DFT results

[MACE-MPA-0 (machine-learned potential)] PdSb3Ti2 (P-4m2), in the unit cell of Hf2PdSb3 (remark: without LO-TO splitting): top optical phonon = 167 cm⁻¹